Computed values

| crystal | symmetry | system | theory | remark | result |
|---|---|---|---|---|---|
| RbNbO3 | P4mm | - | a learned potential, harmonic, on a structure that the potential relaxed and DFT didn't | - | lowest optical phonon at Γ (negative if imaginary) by a learned potential -186 cm⁻¹; highest phonon at Γ without the LO shift by a learned potential 676 cm⁻¹; lowest phonon among the waves that double the cell (negative if imaginary) by a learned potential -175 cm⁻¹; most imaginary phonon (negative, or 0 if there is none) by a learned potential -186 cm⁻¹; top of the phonon spectrum by a learned potential 885 cm⁻¹ |
| Ag2MgSiTe4 | Pmn21 | temperature: 300 | Boltzmann equation in PET-MAD, on a structure that the potential relaxed and DFT didn't | - | mean lattice thermal conductivity at 300 K by the Boltzmann equation in a learned potential 1.10 W/(m K); lattice thermal conductivity in its best direction at 300 K by the Boltzmann equation in a learned potential 1.18 W/(m K); lattice thermal conductivity in its worst direction at 300 K by the Boltzmann equation in a learned potential 1.02 W/(m K); ratio of the best direction's lattice thermal conductivity to the worst's at 300 K by the Boltzmann equation in a learned potential 1.16; mean lattice thermal conductivity with one isotope of each element at 300 K by the Boltzmann equation in a learned potential 1.12 W/(m K); mean width of the phonons, as a share of their frequency, at 300 K by the Boltzmann equation in a learned potential 2.99 % |
| monoclinic Cu2MnO4Sn | P2/m | - | r2SCAN+U | - | calculated least direct gap 0.70 eV |
| monoclinic K2PrS4Sb | C2 | (001) surface plane | DFT-r2SCAN | - | surface energy 0.19 J/m² |
| Ca3N2 | C2/m | - | DFT-r2SCAN | - | volume 17.1 Å³ per atom |
| garnet Li3Lu3O12Te2 | - | - | DFT-HSE06 | - | calculated band gap 5.37 eV |
| tetragonal InTi3 | I4/mmm | - | DFT-r2SCAN | - | density 5.88 g/cm³; energy above competing phases -27 meV/atom; cohesive energy 4.31 eV/atom; states at Fermi level 0.62 per eV per atom |
| tetragonal KSb2Zn2 | I4/mmm | spin-orbit: if heavy | the Boltzmann equation for a metal (r2SCAN, scaled by Ziman's formula, with PBEsol's spin-orbit correction) | - | phonon-limited resistivity at 77 K by Ziman's formula in r2SCAN, with any correction for spin-orbit coupling 7.98 μΩ cm |
| tetragonal CoNi4Si8Zn2 | I4/mmm | - | DFT-PBEsol | - | magnetic moment 0.00 μB per atom |
| tetragonal CuNi3O4 | I4/mcm | - | r2SCAN, harmonic | - | lowest optical phonon at Γ (negative if imaginary) by r2SCAN 157 cm⁻¹; highest phonon at Γ without the LO shift by r2SCAN 541 cm⁻¹; lowest phonon among the waves that double the cell (negative if imaginary) by r2SCAN 114 cm⁻¹; most imaginary phonon (negative, or 0 if there is none) by r2SCAN 0 cm⁻¹; top of the phonon spectrum by r2SCAN 547 cm⁻¹; mean phonon frequency by r2SCAN 307 cm⁻¹ |
| cubic Hf2LiS4 | Fd-3m | - | r2SCAN+rVV10 | - | spin polarisation of the current, negative for the minority spin 0.00 %; root-mean-square Fermi velocity 3.58 10⁵ m/s; lowest plasma frequency of any direction 2.89 eV; resistivity times mean free path 22.8 10⁻¹⁶ Ω m²; resistivity times mean free path, along the best axis 22.8 10⁻¹⁶ Ω m²; resistivity times mean free path, along the worst axis 22.8 10⁻¹⁶ Ω m² |
| cubic AuCu4Tb | F-43m | - | r2SCAN, for the best-conducting or the mean polarisation | above a zero of ε1 at 1.64 eV that is too damped to count | energy of the lowest plasmon for the best-conducting or the mean polarisation 10.26 eV |